Within r2SCAN ΔSCF, an O atom (neighbours Ga at 1.83 Å (which has 4 O), Ga at 1.93 Å (5 O), Zn at 2.04 Å (4 O)) in a-InGaZnO4 obtained at a quenching rate of 3 K ps⁻¹ (melt-quench model no. 4, without defects) (remark: not checked against measurements; a learned potential made the glass) is found to have a ΔBE(O 1s) relative to the O mean in the defect-free film of -0.25 eV.